ωB97M-V//r2SCAN+rVV10 predicts that the reaction Br* + H* → HBr(g) (recombinative desorption) at the two atoms of one dimer (Ge-Br and Ge-H) on otherwise H-terminated Si(001)-(2×1) (lateral cell area of 2.36 nm²) (remark: not checked against measurements) has a reaction energy to the separated products of 2.48 eV, an energy change of reaction up to the adsorbed products of 2.04 eV and a ΔE$_{des}$ of the gaseous product of 0.44 eV.
PBEsol predicts that the Ruddlesden-Popper phase Sr$_5$Ti$_4$O$_{13}$ ((001) film clamped to the lattice of SrVO3, space group Ccce) (remark: not checked against measurements) has a lowest Γ-point optical phonon frequency (44-atom cell, no LO-TO splitting) of 63 cm-1 and a highest optic-mode wavenumber at the Brillouin-zone centre (cell of 44 atoms, LO–TO splitting omitted) of 854 cm-1.
r2SCAN+rVV10 predicts that monoclinic (P21/c) Hf0.5Zr0.5O2 with In on 12.5% of the cation sites and Ta on 12.5% of the cation sites (stress-free, one quasi-random Hf12Zr12In4Ta4O64 cell) has a mean Born dynamical charge of In of 3.64 e, a mean Born dynamical charge of Hf of 5.21 e, a mean Born dynamical charge of Zr of 5.27 e, a mean Born dynamical charge of Ta of 6.23 e and a mean Born dynamical charge of O of -2.58 e.
r2SCAN+rVV10 gives single Y atom on free-standing monolayer 1H-MoS$_2$ with a V_MoS3 vacancy complex (one Mo and three neighbouring S, cut from the upper face) (as adsorbed, incident from above) a Q$_B$(Y) of 1.72 e, a Hirshfeld spin moment of Y of 0.11 μ_B, a net spin moment of 1 μ_B, a nearest-neighbor Y–S distance of 2.54 Å and a nearest-neighbor Y–Mo distance of 2.96 Å.
r2SCAN+rVV10 gives wurtzite GaN with Sr on 25% of the cation sites and Ge on 25% of the cation sites (stress-free, one quasi-random Ga24Sr12Ge12N48 cell, single domain) (remark: this method missed its lab check; the gap is narrow, which makes responses unsure) a d$_{33}$ of 5.4 pm/V, a d$_{31}$ of -2.2 pm/V, a d$_{15}$ of -2.9 pm/V and a d33,f (clamped film, along c) of 3.80 pm/V.
ωB97M-V//ωB97X-D3(BJ) gives the gas-phase dissociative electron attachment e⁻ + HfMe(NMe2) → HfMe⁻ + NMe2 (remark: not checked against measurements; the spin-orbit correction may lower a closed shell slightly too much) a thermochemical threshold at 0 K of 3.95 eV.
scalar-relativistic r2SCAN predicts that the Li–Sr pair (neutral atoms, isolated) (lowest-energy electronic state found) has a highest occupied molecular orbital (HOMO) energy at r = 1.4 Å of -2.76 eV, a highest occupied molecular orbital (HOMO) energy at r = 1.5 Å of -2.77 eV, a highest occupied molecular orbital (HOMO) energy at r = 1.6 Å of -2.76 eV, a highest occupied molecular orbital (HOMO) energy at r = 1.8 Å of -3.52 eV, a highest occupied molecular orbital (HOMO) energy at r = 2 Å of -3.26 eV and a highest occupied molecular orbital (HOMO) energy at r = 2.2 Å of -2.95 eV.
DD-PBE0 on HSE06 geometries gives a vacancy of O next to a vacancy of Si in HfSiO4 [I41/amd] (charge -1, spin 1/2, about C1 symmetry, nucleus: Si with 4 O at 1.62 to 1.63 Å, 5.46 Å from the atom with the most spin) (remark: this charge is never the stable one; the isotropic part lacks core polarization) an isotropic hyperfine interaction with the ²⁹Si nucleus of -0.65 MHz and an A$_{dip}$(²⁹Si) (A∥ = A$_{iso}$ + 2A_dip) of -0.18 MHz.
HSE06 on r2SCAN+rVV10 geometries gives tetragonal HfO$_2$ in P42/nmc with La at 6.25% and Gd at 6.25% of the cation sites and O vacancies at 3.12% of the O sites for charge neutrality (fully relaxed, single Hf$_{28}$La$_2$Gd$_2$O$_{62}$ SQS) (remark: not checked against measurements; the tetragonal cell is distorted, and is tetragonal only on average; 4f levels left out) an energy of the highest filled state with respect to the polar Pca2_1 phase's, with the anions as the alignment reference of -0.13 eV and a conduction-band-minimum shift from the polar Pca21 phase's value, anion-aligned of 0.26 eV.
PBEsol ΔSCF on r2SCAN+rVV10 geometries gives an N atom (bonded to 2 C and Hf; N-C 1.45 Å, N-Hf 2.05 Å; one of 2 alike) of intact adsorbed Hf(NMe2)4 on Ru(0001) slab with H adatoms in threefold fcc sites at full monolayer coverage (adsorption density 0.99 nm⁻²) (remark: not checked against measurements; partly dissociated, with a bond stretched by over 18%; a bond of the surface opens; the hole is probably overscreened in this small cell; a charge-transfer final state, so the main line may lie higher) a binding-energy shift ΔE$_B$ of the N 1s level from that of N bound to 2 C and Hf in gaseous Hf[N(CH3)2]4 after addition of the adsorbate-free surface's work function φ of -0.29 eV.
ωB97M-V/SMD//B3LYP-D4 gives the wet-etch step in which NH$_3$ in water breaks the Zr-O bond of the ZrO$_2$ cluster model Zr(OH)$_3$-OZr(OH)$_3$ (3 extra explicit H2O, [etchant] = 1 M, incoming ligand coordinates to the metal first) (remark: this method missed its lab check; includes the metal's uptake of water; the metal may hold too few waters; forms with a further bridge, which can be much lower, were left out) a G$_{rel}$ of the reactant complex (RC) at 25 °C, with the infinitely separated reactants set to zero of -58.1 kJ/mol, a Gibbs free energy of the first transition state (Zr-N bond formation) relative to the separated reactants at 25 °C of -44.0 kJ/mol, a G(intermediate) − G(separated reactants) at 25 °C (bond intact, new non-aqua ligand on the metal) of -94.2 kJ/mol, a Gibbs energy of the Zr–O cleavage transition state (TS2) at 25 °C measured from the reactants at infinite separation of -28.2 kJ/mol and a Gibbs free energy of the product complex relative to the separated reactants at 25 °C of -44.0 kJ/mol.
r2SCAN predicts that an O atom (bonded to 3 In and 1 Zn; 3.24 Å from the defect) at interstitial H (charge -1; as a hydroxyl; nearest metals In at 2.5 Å, Zn at 2.6 Å, Ga at 2.6 Å, In at 2.6 Å and In at 3.0 Å) in a-InGaZnO (In:Ga:Zn = 2:1:1) (remark: such values missed their lab check; a learned potential made the glass; it may ionize in a larger cell; metals trap two of the electrons, and in HSE06 such forms are almost never as stable as charge +1; includes a lasting rearrangement of the glass) has a ¹⁷O quadrupolar coupling constant C_Q of -2.99 MHz and a quadrupolar asymmetry of 0.84.